Computed values

La4Zr3O12 (space group P1), interstitial La
functional: HSE
(0/-1) acceptor level above the valence band: 4.84 eV
(0/-1) acceptor level below the conduction band: 0.63 eV
(-1/-2) double acceptor level above the valence band: 5.10 eV
(-1/-2) double acceptor level below the conduction band: 0.37 eV
(-2/-3) triple acceptor level above the valence band: 5.25 eV
(-2/-3) triple acceptor level below the conduction band: 0.23 eV